According to PET-MAD-S 1.6 (machine-learned potential), NaN3 (space group I4/mcm) has an isotropic shear modulus μ (Hill approximation) of 16.14 GPa, a Young's modulus E in the Hill approximation of 41.39 GPa, a c11 of 61.26 GPa, a c12 of 48.71 GPa, a c13 of 5.16 GPa and a c33 of 55.90 GPa. According to r²SCAN, LuRu2GeSi (space group Fmm2) has a cell length a of 5.903 angstrom, a unit cell dimension b of 5.904 angstrom, a c-axis length of 9.551 angstrom, a density of 9.535 g/cm³, a mean nearest-neighbor separation of 2.515 angstrom and a mean separation ⟨d⟩ between lutetium and its 18 closest neighbors of 3.225 angstrom. At the r²SCAN level, NbRuIrCo (space group Pmmm) shows a volume of 14 Å³ per atom. According to r2SCAN+SOC, Tl2AlGaS4 (space group I-42m) has an enthalpy of formation of -0.8 eV/atom. According to evGW0@PBEsol, downeyite (selenium dioxide) (shear strain of +2.25% between the [110] and [001] directions) has a calculated E_gap of 5.6 eV. According to r²SCAN, InN (space group F-43m) has a maximum phonon frequency at Γ (simulation cell) of 573.1 cm⁻¹. According to PET-OMat-S+D3(BJ) (machine-learned potential), MgVI4 (space group R-3m) (under uniaxial strain of +3.6% in the [11-20] direction) (remark: without LO-TO splitting) has a highest phonon wavenumber at q = 0 (without LO–TO splitting) of 280 cm⁻¹. According to HSE06, ZnGa2PbN4 (space group Pmm2) has a calculated E_gap of 0.4 eV. According to GGA-PBEsol, SrCaCu2Si2 (space group P4mm) (using the SrCaIr2Si2 cell parameters) has a N(E) within ~0.2 eV of EF of 0.491 states/eV per atom, a direction-averaged Drude plasma frequency of 3.993 eV, an ab-plane unscreened plasma frequency of 4.504 eV, a c-axis Drude plasma frequency of 2.696 eV, a bulk resistivity × MFP, directional mean of 16.14 10⁻¹⁶ Ω m² and a basal-plane resistivity scaling figure of merit (ρ0λ) of 12.96 10⁻¹⁶ Ω m². According to r2SCAN+rVV10, BaSrSn2N4 (space group I-4) has a volume of 18 Å³ per atom. According to PET-OMat-S (machine-learned potential), D022 vanadium trialuminide (space group I4/mmm) has a lowest zone-center optical phonon frequency (negative if imaginary) of 222.6 cm⁻¹. At the r²SCAN level, Cu2ZnI4 (space group P-42m) shows a cell length a of 6.059 angstrom, a c-axis length of 5.940 angstrom, a density of 5.331 g/cm³, a mean nearest-neighbor separation of 2.617 angstrom and a mean separation ⟨d⟩ between iodine and its 3 closest neighbors of 2.621 angstrom. According to HSE06, Pb3Zn2S2Se3 (space group R3m) has a volume of 26 Å³ per atom. According to vdW-DF-cx, BaGeO (space group R-3m) has a N(E) within ~0.2 eV of EF of 0.435 states/eV per atom. At the PET-OMAD-S (machine-learned potential) level, Ta3GeC (space group Cmcm) (remark: without LO-TO splitting) shows a highest phonon wavenumber at q = 0 (without LO–TO splitting) of 742 cm⁻¹. At the MS1 level, Cd3ZnSe4 (space group P-4m2) shows an orientationally averaged effective hole mass (harmonic average) of 0.229 m_0. According to PET-OMat-S (machine-learned potential), orthorhombic cadmium diphosphide (under biaxial strain of +1.2% in the (001) plane) has a lowest zone-center optical phonon frequency (negative if imaginary) of 56.77 cm⁻¹. According to DD-r2SCANH+SOC, LiYCl4 (space group C2/m) (under uniaxial strain of +1% in the [010] direction) has a calculated E_gap of 7.1 eV. According to SevenNet-0 (machine-learned potential), potassium auride (space group Fm-3m) has a volume of 42 Å³ per atom. At the vdW-DF3-opt2 level, Ga4TeSeS2 (space group R3m) shows an enthalpy of formation of -0.5 eV/atom. At the GGA-PBEsol level, Mg3Pt2Au (space group P4/mmm) (under biaxial strain of +0.75% in the (110) plane) shows a lowest zone-center optical phonon frequency (negative if imaginary) of 58.65 cm⁻¹. At the r²SCAN level, CuHg2BS4 (space group I-4) (remark: without LO-TO splitting) shows a highest phonon wavenumber at q = 0 (without LO–TO splitting) of 600 cm⁻¹. At the GW (G0W0 from r2SCAN) level, Sr2H4SeS3 (space group Cm) (under uniaxial strain of -3% in the [001] direction) shows a calculated E_gap of 5.5 eV. At the PET-OMAD-S (machine-learned potential) level, VPd7 (space group I4/mmm) (under uniaxial strain of +1% in the [110] direction) shows a lowest zone-center optical phonon frequency (negative if imaginary) of 107.6 cm⁻¹. According to r²SCAN, Ba2La2O2SeS2 (space group C2/m) has an average electron effective mass of 0.74 m_0. According to MS0, TaRuRhGa (space group F-43m) has a calculated E_gap of 0.0 eV. At the rVV10 level, SnTiPtSe6 (space group R3) (remark: doubtful: the cell and its end members may not have kept one structure) shows a mixing energy relative to SnPt2Se6 and SnTi2Se6 in the R-3 structure of 43.41 meV/atom. At the HSE12 level, MgZrIrCo (space group F-43m) (under biaxial strain of +1.5% in the (110) plane) (remark: without LO-TO splitting) shows a highest phonon wavenumber at q = 0 (without LO–TO splitting) of 321 cm⁻¹. At the LDA level, CaMgSe2 (space group R-3m) shows a ΘD (elastic) of 357.3 K. According to r²SCAN, Mg4RhNi (space group I422) has a ρ(300 K) of 8 μΩ·cm. According to SevenNet-0 (machine-learned potential), ZrMoZn4 (space group F-43m) has a polycrystalline longitudinal sound velocity of 4.699 km/s, a vt (polycrystal) of 2.158 km/s and a ΘD (elastic) of 292.0 K. According to GGA-PBEsol, ScGa4AlP6 (space group P3m1) has a volume of 21 Å³ per atom.